Calculated properties

| formula | system | method | remark | a_iso(⁷³Ge) [MHz] | ⁷³Ge axial hyperfine parameter b (defined by A∥ = a + 2b) [MHz] |
|---|---|---|---|---|---|
| zinc-blende Si0.5Ge0.5 | (Sn_{Ge} + Vac_{Si}) complex, an ordered alloy, charge +1, spin 1/2, about Cs symmetry, nucleus: Ge with 3 Si at 2.40 to 2.43 Å, with the most spin | DD-PBE0 on HSE06 geometries | sensitive to the k-mesh; the isotropic part lacks core polarization | -97.9 | -12.0 |